Q: What does PBEsol give for the band of the Ge-H stretch of GeH bonded to three Ge (one mode per cell) at the reacting site before the step SiH3CH3(g) → SiH2CH3* + H* (at two bonded surface atoms (bare Ge and bare Ge)) on Ge(110) surface with all other sites capped by H (in-plane cell area of 1.4 nm²) (remark: not checked against measurements)?
A: The absolute IR intensity A per cell (E-field perpendicular to the surface) is 15 km/mol.

Q: What does r²SCAN+rVV10 give for the band of the Zr-F stretch of F bonded to Zr (6 modes per cell) on fluorinated monoclinic ZrO2(-111), with 18.0 F per nm² (in-plane cell area of 1.3 nm²) (remark: not checked against measurements)?
A: The absolute IR intensity A per cell (E-field perpendicular to the surface) is 320 km/mol.

Q: What does PBEsol give for the band of the Si-H stretch of SiH3 bonded to Si (mixed with the symmetric Si-H stretch of SiH2 bonded to Ge and Si; 3 modes per cell) at the reacting site after the step Si2H6(g) → Si2H5* + H* (at neighbouring atoms of two dimers in one row (bare Si and bare Ge)) on bare Si(001) slab with the (2×1) reconstruction (in-plane cell area of 2.4 nm²) (remark: not checked against measurements; the product may have lower forms)?
A: The absolute IR intensity A per cell (E-field perpendicular to the surface) is 70 km/mol.

Q: What does PBEsol give for the band of the antisymmetric Hf-N stretch of N bonded to two C and Hf (mixed with the rock of CH3 bonded to N; one mode per cell) at the reacting site after the step N-H* + Hf(NMe2)4 → N-Hf(NMe2)3* + HNMe2 on AlN(10-10) fully covered with Al–NH2 and N–H groups (one adsorbate per top-layer Al or N) (in-plane cell area of 0.9 nm²) (remark: not checked against measurements; the product may have lower forms; less sure, as it couples to atoms that were held; rough, from few k-points)?
A: The in-plane IR intensity per cell (x + y) is 290 km/mol.

Q: What does r²SCAN+rVV10 give for the band of the bend of SiH bonded to two C and Si (the higher in wavenumber of 2 such; one mode per cell) at the reacting site after the step CH3(g) + H* → CH4(g) (at a surface Si atom) on H-covered 3C-SiC(001)-2×1 (in-plane cell area of 1.5 nm²) (remark: not checked against measurements; the product may have lower forms; less sure, as it couples to atoms that were held)?
A: The absolute IR intensity A per cell (E-field perpendicular to the surface) is 0.1 km/mol.

Task: estimate the PBEsol result for the band of the bend of OH bonded to two Al (the 6th highest in wavenumber of 6 such; one mode per cell) on Al2O3 (amorphous, surface OH: 7.2 nm⁻²) (in-plane cell area of 1.1 nm²) (remark: not checked against measurements; one small patch, and a learned potential made the glass; rough, from few k-points).
Answer: in-plane IR intensity per cell (x + y) 170 km/mol

Task: estimate the r²SCAN+rVV10 result for the band of the antisymmetric Hf-O stretch of OH bonded to Hf (one mode per cell) at the reacting site before the step Hf-O-H* + SiH3(NiPr2) → Hf-O-SiH3* + HNiPr2 (earlier: HfCl4 binds at O-H and loses Cl as HCl, then H2O replaces the grafted group's Cl with OH, releasing HCl (three times)) on Q³ α-cristobalite SiO2(101) surface (4.9 SiOH nm⁻²) (in-plane cell area of 1.6 nm²) (remark: not checked against measurements; less sure, as it couples to atoms that were held).
Answer: absolute IR intensity A per cell (E-field perpendicular to the surface) 0.8 km/mol

Q: What does PBEsol give for the band of the symmetric N-H stretch of weakly hydrogen-bonded NH2 bonded to Si (4 modes per cell) at the reacting site before the step N-MoF5* + NH3 → N-MoF4(NH2)* + HF (earlier: MoF6 binds at N-H and loses F as HF; one surface proton had also moved) on β-phase Si3N4 (0001) surface with areal densities of 6.0 NH2/nm² and 6.0 NH/nm² (in-plane cell area of 1.5 nm²) (remark: not checked against measurements)?
A: The absolute IR intensity A per cell (E-field perpendicular to the surface) is 19 km/mol.